{"compound": "C7H12Cl3CuNO", "space_group": "P-1", "method": "r2SCAN+rVV10", "formation energy [eV per atom]": -0.38}
{"compound": "GaRu5Zr4", "space_group": "P4/mmm, no. 123", "method": "r2SCAN", "formation energy [eV per atom]": -0.67}
{"compound": "Rh5NiCo2", "space_group": "I4/mmm, no. 139", "method": "r2SCAN", "formation energy [eV per atom]": 0.03}
{"compound": "TaIrSr2O6", "space_group": "C2/m, no. 12", "method": "r2SCAN", "formation energy [eV per atom]": -2.68}
{"compound": "NiCoZrSc", "space_group": "F-43m, no. 216", "method": "r2SCAN", "formation energy [eV per atom]": -0.34}
{"compound": "RuNaK2Cl6", "space_group": "C2/m, no. 12", "method": "r2SCAN+rVV10", "formation energy [eV per atom]": -1.68}
{"compound": "Ga3RuLa4", "space_group": "Pmm2, no. 25", "method": "r2SCAN", "formation energy [eV per atom]": -0.57}
{"compound": "Fe5Co", "space_group": "P4/mmm", "method": "r2SCAN", "formation energy [eV per atom]": -0.09}
{"compound": "NiCoAs", "space_group": "P4/nmm, no. 129", "method": "r2SCAN", "formation energy [eV per atom]": -0.11}
{"compound": "germanium monosulfide", "space_group": "P3m1, no. 156", "measured": "GeS (Pnma): formation enthalpy = -69 kJ/mol, or -0.358 eV/atom (298 K)", "method": "r2SCAN+rVV10", "formation energy [eV per atom]": -0.21}
{"compound": "ZnCu4", "space_group": "C2/m, no. 12", "method": "r2SCAN", "formation energy [eV per atom]": -0.05}
{"compound": "Sr6AsP2", "space_group": "Pnnm, no. 58", "method": "r2SCAN+rVV10", "formation energy [eV per atom]": -1.03}